DFT results

| compound | symmetry | method | result |
|---|---|---|---|
| ScB₃N₄ | Imm2, orthorhombic | optB88-vdW | average DOS within approximately ±0.2 eV of the Fermi level 0.164 states/eV per atom |
| CoCu₃Al₄ | P3m1, trigonal | GGA-PBE | average DOS within approximately ±0.2 eV of the Fermi level 0.530 states/eV per atom; spin polarisation in the vicinity of the Fermi level -23.24 %; maximum atom-resolved spin moment 1.050 μ_B |